DFT results

Formula; Functional; Remark; ΔE‡ for passage through the sheet from the most stable site [eV]
Nb adatom on freestanding h-BN monolayer with one B vacancy and 3 O substituents on its rim; rev-vdW-DF2 on r2SCAN+rVV10 geometries; "not checked against measurements; assumes that the spin changes freely"; 1.69